formula	space group	system	functional	remark	total spin magnetic moment of the cell [μ_B]	largest atomic spin magnetic moment [μ_B]
Ruddlesden-Popper Sr2TiO4	I4/mmm	Bi substituting for Ti, 1 in 5	DFT (PBE)	-	1	0.367
WMoSe₄	P6̄m2, no. 187	N_Se (next to 3 Mo), 1 in 16	optB86b-vdW	doubtful: the moment doesn't fit the electron count, so bands are partly filled on this k-mesh	0.559	0.105
antifluorite K₂S	-	Kᵢ⁰, 24-atom cell	WC	doubtful	0.088	0.006
Sr2SnS4	Ama2	neutral Sr vacancy (8-fold site), 28-atom cell	DFT (PBEsol)	doubtful: the moment doesn't fit the electron count, so bands are partly filled on this k-mesh	1.473	0.093
InGaAl2P4	P3m1	neutral P vacancy (next to 3 Al and 1 Ga), 32-atom cell	DFT (PBE)	doubtful: the moment doesn't fit the electron count, so bands are partly filled on this k-mesh	0.667	0.041
Ti₃Co₃Ge₂Si	P6̄2m, no. 189	As_Ge, 16.7% As	DFT (PBEsol)	doubtful	0.065	0.008
CoGa₂O₄	Fd3̄m, no. 227	Liᵢ⁰, 28-atom cell	DFT (PBEsol)	doubtful: the moment doesn't fit the electron count, so bands are partly filled on this k-mesh	0.875	2.413
B₃As₂Sb	P3m1, no. 156	V_As⁰ (site 1 of 2), 24-atom cell	r²SCAN+rVV10	-	1	0.339
ScInGa₂O₆	R3, no. 146	Zn_Ga (site 2 of 2), 25% Zn	mBJ	-	0.999	0.148
InCu3O2	R-3m	Mn substituting for In, 1 in 4	PW91	-	4.111	4.025
LiHS	Pmc21	Sb substituting for S (site 1 of 2), 1 in 8	TPSS	-	1	0.315
GeSi₅N₈	Pm, no. 6	V_Si⁰ (site 3 of 5), 28-atom cell	DFT (PBE)	doubtful: the moment doesn't fit the electron count, so bands are partly filled on this k-mesh	3.674	0.653
GaAl₃N₄	Pm, no. 6	O_N (site 1 of 4), 1 in 16	DFT (PBE)	-	0.968	0.247
AlOCl	Pmmn	N substituting for O, 1 in 8	DFT-LDA	-	1	0.628
GeSi₃O₈	Cmmm, no. 65	V_Si⁰ (site 1 of 2), 24-atom cell	mBJ	-	4	0.686
In2GaAlN4	I-4	Cd substituting for Ga, 1 in 4	PBE+D3(BJ)	doubtful	0.334	0.092
RbBiF₆	R3̄, no. 148	Fᵢ⁰, under +2% of biaxial strain in the (0001) plane, 24-atom cell	DFT (PBE)	-	1	0.476
CdInGaO₄	Imma, no. 74	Cd_In⁰, 28-atom cell	DFT (PBE)	-	1	0.135
RbNaH2O2	Pm	N substituting for O (6-fold site), 1 in 12	r2SCAN meta-GGA	-	1	0.618
Na₂HCl	R3̄m, no. 166	S_Cl, under -0.8% of biaxial strain in the (0001) plane ({111} on the underlying cubic axes), 1 in 7	DFT (PBE)	-	1	0.836
Ga₅AlN₆	Cm, no. 8	Zn_Ga (site 3 of 5), 10% Zn	DFT (PBE)	doubtful	0.107	0.025
In5AlP6	P3m1	neutral P vacancy (site 1 of 6), 36-atom cell	DFT (PBE)	doubtful	0.333	0.035
Ca₂SiCO₆	R32, no. 155	Na_Ca, 25% Na	PBE+D3(BJ)	-	1	0.209
CrReO₄	P4̄3m, no. 215	N_O, 6.25% N	DFT (PBEsol)	doubtful: the moment doesn't fit the electron count, so bands are partly filled on this k-mesh	18.69	2.896